First-principles data

Formula & Space group & Case & Method & Remark & Result \\
\hline
Au$_2$CuSn$_3$ & Cmcm & $\mathrm{Pt_{Au}}$, doped with 12.5% platinum & r2SCAN meta-GGA & - & near-Fermi-level density of states (DOS, window half-width ≈ 0.4 eV) 0.350 states/eV per atom \\
Ti$_5$TaC$_5$ & P$\bar{1}$ & $\mathrm{O_{i}}^{×}$, calculated in a cell of 33 atoms & r2SCAN+SOC & - & near-Fermi-level density of states (DOS, window half-width ≈ 0.4 eV) 0.311 states/eV per atom \\
Mo$_7$CrN$_8$ & P3m1 & - & AM05 & - & near-Fermi-level density of states (DOS, window half-width ≈ 0.4 eV) 0.423 states/eV per atom \\
Y$_3$Ag$_2$Al & P$\bar{3}$m1 & $\mathrm{V_{Ag}}^{×}$, calculated in a cell of 36 atoms & HSE06 hybrid DFT & - & near-Fermi-level density of states (DOS, window half-width ≈ 0.4 eV) 0.584 states/eV per atom \\
Sc$_7$As$_2$Te$_2$ & Imm2 & $\mathrm{V_{Te}}^{×}$ (7-fold site), calculated in a cell of 33 atoms & HSE03 & doubtful: the average over energy may be far from the value at the Fermi level itself, and can even change the other way & near-Fermi-level density of states (DOS, window half-width ≈ 0.4 eV) 0.700 states/eV per atom \\
C14 Laves phase TaV$_2$ & - & - & DFT (PBEsol) & - & near-Fermi-level density of states (DOS, window half-width ≈ 0.4 eV) 0.985 states/eV per atom \\
Sr3HfNb2O9 & P4/mmm & neutral O vacancy (site 2 of 4), 30-atom cell & r2SCAN meta-GGA & - & near-Fermi-level density of states (DOS, window half-width ≈ 0.4 eV) 0.195 states/eV per atom \\
Sc$_8$C$_5$ & C2/m & $\mathrm{V_{C}}^{×}$ (site 1 of 3), calculated in a cell of 26 atoms & r2SCAN meta-GGA & - & near-Fermi-level density of states (DOS, window half-width ≈ 0.4 eV) 0.643 states/eV per atom \\
Ta$_4$AlC$_3$ MAX phase & - & $\mathrm{Au_{Al}}$, doped with 25% gold & r2SCAN meta-GGA & - & near-Fermi-level density of states (DOS, window half-width ≈ 0.4 eV) 0.311 states/eV per atom \\
Zr2V3Mn & R-3m & Nb substituting for Zr, 1 in 8 & r2SCAN meta-GGA & - & near-Fermi-level density of states (DOS, window half-width ≈ 0.4 eV) 1.011 states/eV per atom \\
cubic double perovskite Ba$_2$YMoO$_6$ & - & $\mathrm{La_{Y}}$, on 1 of 4 sublattice sites & HSE06 hybrid DFT & - & near-Fermi-level density of states (DOS, window half-width ≈ 0.4 eV) 0.312 states/eV per atom \\
CoPdNi$_2$ & Cm & $\mathrm{Ni_{Co}}^{×}$, calculated in a cell of 36 atoms & r2SCAN meta-GGA & - & near-Fermi-level density of states (DOS, window half-width ≈ 0.4 eV) 1.084 states/eV per atom; spin polarization ratio near the Fermi energy -68.28 %; cell spin magnetic moment 32.27 μB; largest on-site spin moment 2.098 μB \\
pentaniobium trisilicide & Fmmm & $\mathrm{As_{Si}}$ (9-fold site), on 1 of 12 sublattice sites & DFT (PBEsol) & - & near-Fermi-level density of states (DOS, window half-width ≈ 0.4 eV) 0.459 states/eV per atom \\
Ta$_2$Se & P4/nmm & - & r2SCAN-L & - & near-Fermi-level density of states (DOS, window half-width ≈ 0.4 eV) 0.575 states/eV per atom \\
Ta$_2$NbWS$_8$ & Pmm2 & $\mathrm{W_{Ta}}^{×}$ (site 1 of 2), calculated in a cell of 24 atoms & MS-B86bl & - & near-Fermi-level density of states (DOS, window half-width ≈ 0.4 eV) 0.487 states/eV per atom \\
Zr$_6$BiSb & Pm$\bar{3}$ & $\mathrm{As_{Bi}}$, on 1 of 4 sublattice sites & r2SCAN+SOC & - & near-Fermi-level density of states (DOS, window half-width ≈ 0.4 eV) 1.200 states/eV per atom \\
CaY3Si8 & P-4m2 & neutral Si vacancy (site 2 of 4), 48-atom cell & DFT (PBEsol) & - & near-Fermi-level density of states (DOS, window half-width ≈ 0.4 eV) 0.373 states/eV per atom \\
La$_3$Pd$_5$Si & C2/m & $\mathrm{Cu_{Pd}}$ (12-fold site), on 1 of 20 sublattice sites & HSE06 hybrid DFT & - & near-Fermi-level density of states (DOS, window half-width ≈ 0.4 eV) 0.395 states/eV per atom \\
MoMnGaC & P6$_3$mc & $\mathrm{B_{C}}$, on 1 of 8 sublattice sites & r2SCAN+rVV10 & - & near-Fermi-level density of states (DOS, window half-width ≈ 0.4 eV) 0.430 states/eV per atom; spin polarization ratio near the Fermi energy -26.24 %; cell spin magnetic moment 17.6 μB; largest on-site spin moment 2.635 μB \\
Y$_6$RhTe$_2$ & P31m & $\mathrm{S_{Te}}$, on 1 of 6 sublattice sites & DFT (PBEsol) & - & near-Fermi-level density of states (DOS, window half-width ≈ 0.4 eV) 1.004 states/eV per atom \\
Ta$_2$MoGe$_2$Si$_4$ & C2 & $\mathrm{V_{Si}}^{×}$ (next to 2 Ge, 3 Mo, 3 Si and 2 Ta), calculated in a cell of 27 atoms & DFT (PBEsol) & - & near-Fermi-level density of states (DOS, window half-width ≈ 0.4 eV) 0.344 states/eV per atom \\
SrLaTi2O6 & I-42m & neutral La-on-Sr antisite, 40-atom cell & OFR2 & - & near-Fermi-level density of states (DOS, window half-width ≈ 0.4 eV) 0.339 states/eV per atom \\
LaAu5Ga2Sn & P4/mmm & - & HSE06 hybrid DFT & - & near-Fermi-level density of states (DOS, window half-width ≈ 0.4 eV) 0.338 states/eV per atom \\
β-MoGe2 & I4/mmm & - & MS2 & - & near-Fermi-level density of states (DOS, window half-width ≈ 0.4 eV) 0.205 states/eV per atom \\
CaY$_2$AlO & P4/mmm & $\mathrm{V_{Ca}}^{×}$, calculated in a cell of 30 atoms & HSE06 hybrid DFT & - & near-Fermi-level density of states (DOS, window half-width ≈ 0.4 eV) 0.307 states/eV per atom \\
In$_3$NAsSb & Imm2 & $\mathrm{Cd_{In}}$ (site 1 of 3), on 1 of 15 sublattice sites & DFT (PBEsol) & doubtful: it relaxed to a cell whose proportions differ from the given one's by over 8% & near-Fermi-level density of states (DOS, window half-width ≈ 0.4 eV) 0.170 states/eV per atom \\
Y$_4$Nb$_2$Ir$_8$GaSi$_5$ & Cmm2 & distant dopant pair & AM05 & - & near-Fermi-level density of states (DOS, window half-width ≈ 0.4 eV) 0.569 states/eV per atom \\
Sc$_4$Ga$_3$Ge & Pmm2 & $\mathrm{V_{Sc}}^{×}$ (next to 6 Ga and 1 Ge), calculated in a cell of 32 atoms & HISS & - & near-Fermi-level density of states (DOS, window half-width ≈ 0.4 eV) 0.504 states/eV per atom \\
WMo$_4$Si$_3$ & I4/mcm & - & DFT (PBEsol) & - & near-Fermi-level density of states (DOS, window half-width ≈ 0.4 eV) 0.653 states/eV per atom; modulus of rigidity (Hill average) 131.5 GPa; E$_{VRH}$ 337.9 GPa; elastic tensor component C$_{11}$ 472.3 GPa; elastic tensor component C$_{12}$ 182.1 GPa; elastic tensor component C$_{13}$ 153.7 GPa \\
Sn$_2$Si$_4$CGe$_5$ & R3 & $\mathrm{V_{Si}}^{×}$ (next to 4 Ge), calculated in a cell of 24 atoms & r2SCAN meta-GGA & - & near-Fermi-level density of states (DOS, window half-width ≈ 0.4 eV) 0.236 states/eV per atom \\
Ru$_2$Co$_3$NiAl$_6$ & Pmmm & $\mathrm{Ni_{Ru}}^{×}$, calculated in a cell of 24 atoms & DFT (PBEsol) & - & near-Fermi-level density of states (DOS, window half-width ≈ 0.4 eV) 0.433 states/eV per atom \\
VTiTaC3 & P3m1 & neutral O interstitial, 24-atom cell & DFT (PBEsol) & - & near-Fermi-level density of states (DOS, window half-width ≈ 0.4 eV) 0.316 states/eV per atom \\